Computed values

1. cubic InAs [F4̄3m, #216], under [100] uniaxial tensile stress: DFT-r2SCAN length of the most stretched In–As bond at 12.5% tensile strain 2.699 Å, length of the most stretched In–As bond at 15% tensile strain 2.714 Å, length of the most stretched In–As bond at 17.5% tensile strain 2.731 Å, length of the most stretched In–As bond at 20% tensile strain 2.750 Å, length of the most stretched In–As bond at 22.5% tensile strain 2.768 Å, length of the most stretched In–As bond at 25% tensile strain 2.787 Å
2. rock-salt TiC: DFT-PBEsol a-axis length 4.2931 Å [experiment: a = 4.329 Å (NaCl (B1) type, stoichiometric composition)]
3. Ta vacancy (V_Ta) in amorphous TaB₂, arithmetic mean over sites: RPBE on r2SCAN geometries (remark: not checked against measurements; a learned potential made the glass; sites were chosen for an easy hop of the host's atom) jump barrier of a neighbouring Ta atom into the vacant site 1.83 eV
4. amorphous multicomponent oxide with In, Ga and Zn cations in a mole ratio of 1:3:2, O atom (bonded to 2 Ga and 1 Zn at 1.80 to 1.96 Å), quenched, defect-free, sample ID 5: LAK on r2SCAN geometries (remark: such values missed their lab check; a learned potential made the glass) ¹⁷O quadrupole coupling C_Q (eQV_zz/h) 5.06 MHz
5. bare Ru(0001), reaction Zr(NMe2)4 → Zr(NMe2)3* + NMe2* (Zr(NMe2)4 = tetrakis(dimethylamido)zirconium), 1.01 nm² cell, gas at 10 Pa: transition-state theory on r2SCAN+rVV10 (remark: this method missed its lab check on sticking probabilities; crowded by its periodic images; with estimated vibrations) log10 of the frequency factor for reaction of the adsorbed molecule in s⁻¹ at 250 °C 13.2, log10 of the first-order rate constant for reaction of the adsorbed species, in s⁻¹, at 250 °C 6.4
6. t-phase Hf₀.₅Zr₀.₅O₂ (P42/nmc) with 6.25% Er (cation-site basis) and 1.56% compensating O vacancies (O-site basis), in-plane lattice fixed to the polar phase's (001) plane at +2% biaxial strain, most stable orientation of this phase, one Hf₁₅Zr₁₅Er₂O₆₃ special quasirandom structure: r2SCAN+rVV10 (remark: the tetragonal cell is distorted, and is tetragonal only on average) unit-cell volume per cation site 35.19 Å3, mean in-plane stress (tensile positive) 0.1 GPa
7. amorphous In₂O₃ (a-In₂O₃), O atom (bonded to 3 In; 3.10 Å from the defect) at an O vacancy (charge 0; the missing O was bonded to 4 In; nearest metals In at 2.0 Å, In at 2.0 Å, In at 2.4 Å, In at 2.7 Å and In at 4.0 Å): HSE06 on r2SCAN geometries (remark: such values missed their lab check; a learned potential made the glass; it may ionize in a larger cell) ¹⁷O quadrupole coupling C_Q (eQV_zz/h) 4.82 MHz
8. adsorbed W2 cluster on the basal plane of monolayer 1T-HfS₂, lowest-lying isomer found, unreacted with the support: DFT-PBEsol (remark: the same calculation in r2SCAN+rVV10 missed its lab check; rests on an intact structure that is metastable against reacting with the surface) energy gain per atom on clustering of isolated adatoms (positive if clustering is favourable) -0.48 eV, E_detach (one atom to an isolated adatom) -0.95 eV, formation energy per atom with respect to bulk metal 3.94 eV, cluster binding energy per atom with respect to atoms in vacuum (> 0 if bound) 5.20 eV